Simulation summary

Crystal  Symmetry  Theory  Remark  Energy of mixing from Pb2Ge2Se3Te3 and Pb2Ge2S3Te3 in the Cm structure [meV/atom]
Pb2Ge2SeS2Te3  Cm  r2SCAN  doubtful: it includes the strain energy of another functional's geometry  -9.722